Cs2K2Mg4Sb3As (I4mm)
functional: r²SCAN
formation enthalpy: -0.75 eV/atom